Calculated properties

Compound & Symmetry & Case & Functional & Remark & Result \\
\hline
Bi2 In6 P1 Sb3 & Cm & +1% [001] uniaxial strain & MS1 & - & density of states within about 0.4 eV of the Fermi energy 0.089 states/eV per atom \\
Al6 Hf1 Ti1 Tl4 & Fmm2 & - & GGA-PBEsol & - & density of states within about 0.4 eV of the Fermi energy 0.502 states/eV per atom \\
Au1 Bi3 Co1 Cu1 & P-3m1 & (11-20)-plane biaxial strain: -1.6% & BLYP & - & density of states within about 0.4 eV of the Fermi energy 0.699 states/eV per atom \\
Mg2Ge3ZnS6 & P2/m & on the lattice of Mg2Cd3ZnS6 & r2SCAN+D3(BJ) & - & density of states within about 0.4 eV of the Fermi energy 0.034 states/eV per atom \\
Co3 Ni4 Ru1 Si4 & Cm & - & r2SCAN+rVV10 & doubtful: the cells may be in different spin or electronic states, so their differences needn't come from the stated change & density of states within about 0.4 eV of the Fermi energy 0.461 states/eV per atom \\
Al5 Co1 Rh2 W2 & P-1 & ordered, space group C2/m & HSE06 hybrid DFT & - & density of states within about 0.4 eV of the Fermi energy 0.296 states/eV per atom \\
C6 Cs2 Li1 N6 Ru1 & Fm-3m & - & r2SCAN meta-GGA & - & density of states within about 0.4 eV of the Fermi energy 0.262 states/eV per atom; spin polarisation near the Fermi level -86.16 %; maximum spin magnetic moment on a single atom 0.709 Bohr magnetons \\
SnCd5S2Se4 & C2/m & on the lattice of SnGe5S2Se4 & DFT-LDA & - & density of states within about 0.4 eV of the Fermi energy 0.098 states/eV per atom \\
Hf1 Sc2 Zn6 Zr3 & I4mm & (001)-plane biaxial strain: -1% & HISS & - & density of states within about 0.4 eV of the Fermi energy 0.467 states/eV per atom \\
NiGe4 & P3121 & - & r2SCAN meta-GGA & - & density of states within about 0.4 eV of the Fermi energy 0.363 states/eV per atom \\
Cd1 Ru4 Y6 Zn1 & P4/mmm & 1 GPa & r2SCAN meta-GGA & - & density of states within about 0.4 eV of the Fermi energy 0.596 states/eV per atom \\
TiAl2 & I41/amd & +1.5% biaxial strain in the (001) plane, other dimensions held & GGA-PBEsol & - & density of states within about 0.4 eV of the Fermi energy 0.470 states/eV per atom; E_strained − E_unstrained 5.531 meV atom⁻¹; mean biaxial stress (tension positive) 3.902 GPa \\
Bi1 S3 Sb3 & R-3m & (0001)-plane biaxial strain: -2% & HSE06+D3(BJ) & - & density of states within about 0.4 eV of the Fermi energy 0.070 states/eV per atom \\
Zr12AlGaO2 & R-3 & +1% biaxial strain in the (0001) plane & GGA-PBEsol & - & density of states within about 0.4 eV of the Fermi energy 0.909 states/eV per atom; E_strained − E_unstrained 2.091 meV atom⁻¹; mean biaxial stress (tension positive) 1.897 GPa \\
Hf3 Se7 Sn1 Te1 & P3m1 & ε_biax = +2.4% in the (0001) plane, all other strains zero & rev-vdW-DF2 & doubtful: the average over energy may be far from the value at the Fermi level itself, and can even change the other way & density of states within about 0.4 eV of the Fermi energy 0.191 states/eV per atom \\
C20H20F6O4PS12 & P-1 & 1 GPa & r2SCAN meta-GGA & - & density of states within about 0.4 eV of the Fermi energy 0.064 states/eV per atom \\
Co16 Fe1 Mn1 & C2/m & - & HSE06 hybrid DFT & - & density of states within about 0.4 eV of the Fermi energy 0.247 states/eV per atom; spin polarisation near the Fermi level -18.28 %; maximum spin magnetic moment on a single atom 3.964 Bohr magnetons \\
S8 Ti5 Zr1 & Cmmm & -3% [001] uniaxial strain & r2SCAN meta-GGA & - & density of states within about 0.4 eV of the Fermi energy 0.711 states/eV per atom; uniaxial stress σ (positive in tension) -4.250 GPa \\
Mo13 Nb3 & Amm2 & - & GGA-PBEsol & - & density of states within about 0.4 eV of the Fermi energy 0.561 states/eV per atom \\
HfPd3Te2Se6 & P1 & on the lattice of PtPd3Te2Se6 & GGA-PBEsol & - & density of states within about 0.4 eV of the Fermi energy 0.387 states/eV per atom \\
Co1 Nb4 Pt3 Si4 & Pm & - & vdW-DF & - & density of states within about 0.4 eV of the Fermi energy 0.574 states/eV per atom \\
Al1 La12 Sn3 & P4/mmm & - & BEEF-vdW & - & density of states within about 0.4 eV of the Fermi energy 1.326 states/eV per atom \\
Co6PdNi5 & Immm & - & r2SCAN meta-GGA & - & density of states within about 0.4 eV of the Fermi energy 0.827 states/eV per atom; spin polarisation near the Fermi level -67.77 %; maximum spin magnetic moment on a single atom 1.980 Bohr magnetons \\
Zr4S2Se5Te & P3m1 & -1% biaxial strain in the (0001) plane & r2SCAN+D3(BJ) & - & density of states within about 0.4 eV of the Fermi energy 0.183 states/eV per atom; E_strained − E_unstrained 2.212 meV atom⁻¹; mean biaxial stress (tension positive) -1.302 GPa \\